CaAuZn₂Ge (No. 107); PET-OMat-S (machine-learned potential); elastic stiffness coefficient c44: 26.11 GPa; isotropic Poisson ratio (VRH): 0.349; longitudinal wave speed c_L in a polycrystal: 3.624 km/s; transverse acoustic velocity v_T in polycrystalline form: 1.746 km/s; Debye temperature derived from elastic moduli: 215.6 K
ScInNb₂O₈ (No. 3); PET-OMAD-S (machine-learned potential); volume: 11.8 Å³/atom
magnesium oxide (No. 186), at the lattice parameters of ZnO; r2SCAN+SOC; calculated E_gap: 4.36 eV; vs observed: unstrained MgO (rock-salt, Fm-3m): band gap = 7.8 eV (approximate)
COTe (No. 160); DSH; calculated minimum direct energy gap: 5.694 eV
Co₈Al₃C (No. 89); rSCAN (remark: doubtful: it includes the strain energy of another functional's geometry); ΔE_f: 0.18 eV/atom
SrCa₃S₄ (No. 123), uniaxial ε_[110] = +1.5%, ε_⊥ = 0; vdW-DF2; frequency of the lowest Γ-point optical mode (negative values denote imaginary frequencies): 71.61 cm^-1
Ba2ZnSi (R3m); HSE06; elastic stiffness coefficient c13: 4.55 GPa; elastic stiffness coefficient c33: 36.46 GPa; elastic stiffness coefficient c44: 2.74 GPa; isotropic Poisson ratio (VRH): 0.282
Mg₂Cd₅STe₆ (No. 160); HSE06; unit cell dimension a: 4.555 Å; unit-cell edge length c: 77.86 Å; volumetric mass density: 5.015 g/cm^3; nearest-neighbor distance averaged over all atoms: 2.748 Å; minimum first-shell distance around S: 2.437 Å; d_max from S to its first coordination shell: 2.705 Å